DFT results

formula	symmetry	system	theory	remark	result
Ag6InAl	R-3	(11-20) surface, 11.5 Å film	PBEsol	-	density of states N(E) averaged over approximately EF ± 0.2 eV 0.271 states/eV per atom
VPtSSe₃	Cm	-	rVV10	-	cell parameter a 23.74 Å; b 3.617 Å; c 6.008 Å; crystallographic density Dx 6.770 g/cc; mean NN distance 2.446 Å; conventional unit cell angle β 101.6 degrees
1T-PtSe2	P-3m1	Rh substituting for Pt, 1 in 9	HSE06+D3(BJ)	-	density of states N(E) averaged over approximately EF ± 0.4 eV 0.109 states/eV per atom
Cu₄Mg₂TiSnS₂Te₆	Cm	-	GAM	doubtful: it includes the strain energy of another functional's geometry	ΔEf -0.21 eV/atom
lithium hexafluorotitanate (Li₂TiF₆)	P3̄1m	oxygen dopant on a fluorine site, 16.7% O-doped	WC	-	total spin magnetic moment of the cell 1 μB; highest spin moment of any atom 0.510 μB
VPdS₂	P6̄m2	-	r²SCAN+SOC	-	density of states N(E) averaged over approximately EF ± 0.2 eV 0.593 states/eV per atom; mean Fermi speed 2.967 10⁵ m/s
Ca₃Cu₂Mn₂As₄	P3̄m1	neutral arsenic vacancy defect (4-fold site), 33-atom host supercell	r²SCAN	-	mean radial shift ⟨Δr⟩ of the defect's first neighbours (negative if inward) -0.150 Å; largest atomic shift in the host crystal 0.273 Å
MgLa₃Al₂	P3̄m1	(112̄0) face, 8.0 Å thick	r²SCAN	-	density of states N(E) averaged over approximately EF ± 0.2 eV 0.960 states/eV per atom
Nb₁₀Ge₇	P3̄1m	neutral niobium vacancy defect (site 2 of 3), Ge-rich limit, 34-atom supercell	LDA	doubtful: it includes the strain energy of another functional's geometry	E_f 1.26 eV
FePtCu	Imm2	-	HSE06	-	total magnetic moment per atom 1.23 μ_B/atom
Ti₄InBiN₂	P6̄m2	-	vdW-DF3-opt2	-	density of states N(E) averaged over approximately EF ± 0.4 eV 0.637 states/eV per atom
BaSr₃Pd	I4mm	(100) face, 6.0 Å thick	r²SCAN+SOC	doubtful: it includes the strain energy of another functional's geometry	surface energy γ 0.38 J/m^2
PdNi₄In	F4̄3m	copper dopant on a nickel site, 3.12% Cu-doped	PBEsol	-	density of states N(E) averaged over approximately EF ± 0.4 eV 1.175 states/eV per atom
Mg₂Cd₃Se₂Te₃	Cm	(010) face, 4.5 Å thick	HSE06	-	surface energy γ 0.26 J/m^2
hcp cobalt metal	-	(0001) face, 13.9 Å thick	HSE06	doubtful: the cells may be in different spin or electronic states, so their differences needn't come from the stated change	density of states N(E) averaged over approximately EF ± 0.2 eV 0.295 states/eV per atom; DOS spin polarization near EF -32.60 %; highest spin moment of any atom 2.072 μB
Ag3Al	P4/mmm	neutral Al vacancy, 32-atom cell, Al-rich	PBEsol	-	E_f 0.65 eV